compound	space group	case	functional	remark	result	experiment
ZrTh7N8H8	F-43m	-	hybrid DFT (HSE06)	-	calculated band gap Eg 2.93 eV	-
HfSnO4	Pmmm	-	DFT (r2SCAN)	-	mass per unit volume 8.10 g/cm3; energy relative to the most stable decomposition products 22 meV atom⁻¹; atomisation energy per atom 6.31 eV/atom	-
BaCsSiTe3	C2/m	-	DFT (r2SCAN)	-	ΔHf -1.15 eV/atom	-
ReBaO3	P6_3/mmc	(21-30) surface plane	DFT (r2SCAN)	-	surface energy σ 1.30 J/m2	-
CaB3N4H	P2_1/c	-	DFT (r2SCAN)	-	K0 83 GPa	-
ZnMg2S3	Cmc2_1	-	DFT (r2SCAN)	-	K0 65 GPa	-
CoMn3As4	P-3m1	(10-10) surface plane	DFT (r2SCAN)	-	vacuum work function 4.95 eV	-
Ta4Zr5C5N4	I4/mmm	(1 1 0) surface plane	DFT (r2SCAN)	-	surface energy σ 1.50 J/m2	-
RhNiO3	R3c	-	DFT (r2SCAN)	-	largest atomic magnetic moment 1.17 μB; magnetization 0.24 T; Fermi-level spin polarization magnitude 100 %; E(lowest non-FM order) − E(FM) 51.1 meV per magnetic atom	-
ReW3Zr2	R-3m	-	DFT (r2SCAN)	-	K0 235 GPa	-
ZnSr2S3	Pnma	-	hybrid DFT (HSE06)	-	net magnetic moment μ 0.00 μB per atom	-
Ca10As2S7	C2/m	(0 0 1) surface plane	DFT (r2SCAN)	-	surface energy σ 0.69 J/m2	-
RuSnIn14La16O48	P1	-	r²SCANh	-	net magnetic moment μ 0.00 μB per atom	-
BiHf6Te	P4/mmm	-	DFT (r2SCAN)	-	mass per unit volume 13.23 g/cm3; energy relative to the most stable decomposition products 84 meV atom⁻¹; atomisation energy per atom 5.55 eV/atom; total density of states (TDOS) at EF 0.79 per eV per atom	-
half-Heusler CuMgSb	-	(1 1 0) surface plane	DFT (r2SCAN)	-	r2SCAN energy change on adsorption of H2O without dissociation -0.90 eV	-
BiGaS3	Ama2	(010) surface	r²SCAN+rVV10	-	valence band maximum below the vacuum level 6.49 eV	-
ReZr7N8	Fm-3m	-	DFT-PBEsol	-	net magnetic moment μ 0.00 μB per atom	-
AuCuSrO4	C2/c	(0 1 0) surface plane, slab: large	the study of adsorption in HSE06+D4 (starting from r²SCAN's structures)	-	ΔE_ads(OH) at the HSE06-D4 level 0.55 eV	-
Cu4LiGe	F-43m	-	DFT-PBEsol	-	K0 111 GPa	-
Nd5NSe4	P21/m	(211) surface	DFT (r2SCAN)	-	surface energy σ 0.58 J/m2	-
BeTe	P6_3mc	-	DFT (r2SCAN)	-	calculated minimum direct band gap 3.35 eV	BeTe (F-43m): smallest direct gap 4.2 eV
UCa4ON4	I4/m	-	DFT (r2SCAN)	-	mass per unit volume 5.33 g/cm3; energy relative to the most stable decomposition products 19 meV atom⁻¹; atomisation energy per atom 5.41 eV/atom	-
InSiO6As	C2	(1 1 -1) surface plane	DFT (r2SCAN)	may be polar	surface energy σ 1.09 J/m2	-
Hf7AsO16	P1	-	hybrid DFT (HSE06)	-	calculated band gap Eg 3.84 eV	-
V7AuNa24Cl48	C2/m	-	hybrid DFT (HSE06)	-	mass per unit volume 2.08 g/cm3; energy relative to the most stable decomposition products 10 meV atom⁻¹	-
MoCo2Zn	Fm-3m	elements: metals	DFT (r2SCAN)	-	lowest antisite pair formation energy 0.68 eV	-
Pt2PdBa	R-3m	-	DFT (r2SCAN)	-	shear modulus 46 GPa; Young's modulus (Y) 123 GPa	-
TaTiS4	Pmc2_1	-	rev-vdW-DF2	-	sliding energy barrier 1.26 meV Å⁻²; sliding barrier ΔE_slide (larger value if there are two inequivalent gaps) 1.26 meV Å⁻²	-
Ba4Sb6O19	I23	-	DFT (r2SCAN)	-	net magnetic moment μ 0.00 μB per atom	-
SnIn2HgS6	I4_1/amd	(1 1 2) surface plane	r²SCAN+rVV10	-	surface energy σ 0.48 J/m2	-
LaCsTe4	P4/nbm	(0 0 1) surface plane	DFT (r2SCAN)	-	valence band maximum below the vacuum level 1.66 eV	-
Au3AgPd4Ni2	Pmma	-	r²SCAN+rVV10	the magnetic order is undecided	net magnetic moment μ 0.00 μB per atom	-